Computed values

1. AlNaTe<sub>2</sub> (I-42d): HSE06 calculated E<sub>g</sub> 3.08 eV